reaction O2* → 2 O* on Ru(10-15) precovered with 0.6 cymene per nm², 1.69 nm² cell, cymene: p-cymene | RPBE//rev-vdW-DF2 (remark: the search may have missed a lower arrangement of the layer; the clean surface's value is doubtful; the clean surface's cell may differ in width) | change in transition-state energy from the clean surface, with both energies relative to the gas: 0.16 eV
a-InZnO (In:Zn = 1:3), In atom (bonded to 5 O; 3.46 Å from the defect) at interstitial H (charge -1; as H on metal; nearest metals Zn at 1.7 Å, Zn at 1.8 Å, Zn at 2.4 Å, Zn at 3.0 Å and Zn at 3.3 Å) | HSE06 on r2SCAN geometries (remark: such values missed their lab check, which had only other elements; a learned potential made the glass; it may ionize in a larger cell; usually not the lowest form at this charge) | ¹¹⁵In nuclear quadrupole coupling constant (C_Q): 156 MHz
diamond (carbon), nearest-neighbor Si_C–Mg_C pair, in its lowest form at each charge | HSE06 | relaxation volume (charge state -1, electron reservoir at the VBM): 16.5 Å3 | V_rel (q = -1, EF = CBM): 15.7 Å3 | min. slope of formation energy vs. (001) biaxial tensile strain across orientational variants of the defect, q = -1, EF = VBM: -885 meV/% | upper bound over defect orientations of the formation energy change per unit tensile biaxial strain in the (001) plane, charge -1, Fermi level at VBM: -795 meV/% | minimum ∂E_form/∂ε over orientations, uniaxial tension along [110] with lateral relaxation, charge state -1, Fermi level at Ev: -503 meV/% | maximum strain derivative of the defect formation energy over orientations, uniaxial tension along [110], charge state -1, Fermi level at the VBM: -284 meV/%
AlN(0001) with 75% of the top-layer Al atoms terminated by OH and 25% by H2O, etch step *Al + *OH + HI(g) → *Al-I + H2O(g) (HI turning OH into H2O), 1.00 nm² cell | rev-vdW-DF2//r2SCAN+rVV10 (remark: not checked against measurements; other bonds change too; the polar slab has an unscreened field; the surface is metastable, as it has a lower form) | ΣE(isolated products) − ΣE(isolated reactants): -0.08 eV
GaN capped with SiO2 on its polar surfaces, N atom (bonded to 3 Ga at 1.83 to 1.84 Å; 0.0 Å from the defect's centre; 1.0 Å into the GaN from the interface at the N face (000-1) of GaN) at an N dangling bond (backed by three Ga) (charge -1; 1.0 Å into the GaN from the interface at the N face (000-1) of GaN) in a stack | PBEsol ΔSCF on HSE06 geometries (remark: atoms' shifts narrowly missed their lab check; one small model of the interface) | N 1s core-level shift relative to the same atom in the defect-free structure: -2.45 eV | initial-state N 1s binding energy shift relative to the same atom in the defect-free structure: -1.98 eV | final-state relaxation contribution to the N 1s BE shift vs. the same atom with no defect: -0.47 eV
Cr(CO)5⁻ + C2H4 channel of dissociative attachment to Cr(C2H4)(CO)5 in the gas phase | B2GP-PLYP-D3(BJ)//ωB97X-D3(BJ) (remark: not checked against measurements; spin-contaminated) | thermochemical threshold at 0 K: -0.43 eV
amorphous In-Ga oxide (In:Ga = 1:2), O atom (neighbours Ga at 1.85 Å (which has 4 O), Ga at 1.89 Å (4 O), Ga at 2.05 Å (5 O); 2.8 Å from the defect) at an O vacancy (charge +2; the missing O was bonded to 1 In and 2 Ga; nearest metals In at 2.1 Å, Ga at 2.2 Å, Ga at 2.4 Å, Ga at 3.0 Å and Ga at 3.7 Å), 1 eV broadening, energy scale calibrated to ZnO's measured peak | r2SCAN with half a core hole (remark: not checked against measurements; a learned potential made the glass; includes a lasting rearrangement of the glass) | maximum cross-section σ_max of the 1st of 4 O K-edge absorption peaks: 1.17 Mb | peak absorption cross section at the oxygen K edge (2nd peak out of 4): 0.70 Mb | oxygen K-edge X-ray absorption cross section at peak 3 of 4: 0.69 Mb | photoabsorption cross-section σ at O K-edge peak 4 of 4: 0.53 Mb
reaction MoCp2Cl2* → MoCp2Cl* + Cl* on Mo(110) precovered with 3.4 C2H5 per nm², 1.75 nm² cell | rev-vdW-DF2 (remark: this method missed its lab check on clean surfaces' barriers; any barrier to entering the layer is left out) | apparent activation energy relative to the gas-phase reactant: -2.09 eV